DFT results

- Sc$_{5}$SiSe$_{2}$S$_{2}$ (C2/m, No. 12): SCAN (remark: doubtful: it includes the strain energy of another functional's geometry) alloy formation enthalpy from the I4/m parent compounds Sc$_{5}$SiSe$_{4}$ and Sc$_{5}$SiS$_{4}$ 9.521 meV/atom